Computed values

Task: estimate the r²SCAN+U result for CeNbO₄ [I4₁/a, tetragonal].
Answer: density-of-states mass of conduction electrons 9.7 m_0, conduction band effective density of states N_c at 300 K 7.6e+20 per cm³, gap to the next-higher conduction band in the same spin channel 0.00 eV, ΔE from CBM to opposite-spin CBM 0.10 eV, hole mass 21 m_0 and valence-band density-of-states effective mass 8.6 m_0

Task: estimate the r2SCAN result for TlRuF₆ [R3̄m, rhombohedral].
Answer: closest Ru–F contact distance 1.87 Å and closest Tl–F contact distance 2.93 Å

Task: estimate the r2SCAN result for B2 GdAu.
Answer: largest magnetic moment from the spin density integrated over an atomic sphere 7.18 Bohr magnetons

Q: What does r²SCAN+U+rVV10 give for CsRbFe₂Cl₈ [C2/m, monoclinic]?
A: The closest Fe–Cl contact distance is 2.21 Å, the closest Rb–Cl contact distance is 3.30 Å and the closest Cs–Cl contact distance is 3.47 Å.

Task: estimate the r2SCAN result for Co4AlGe3 [R3].
Answer: calculated energy band gap 0.00 eV

Task: estimate the r²SCAN+U result for Ag₂MnF₈ [C2/m, monoclinic].
Answer: ⟨V_Bader⟩(Ag) 15.5 Å³, ⟨V_Bader⟩(Mn) 6.2 Å³ and ⟨V_Bader⟩(F) 13.4 Å³

Q: What does r2SCAN give for Ba₂Sr₃Ag₄ [P2₁/c, monoclinic]?
A: The average Bader charge of Ba is 1.09 e, the average Bader charge of Sr is 1.22 e and the average Bader charge of Ag is -1.46 e.

Q: What does r²SCAN+U give for MnGaTaO₆ [P4₂nm, tetragonal]?
A: The electron effective mass is 1.00 m_0.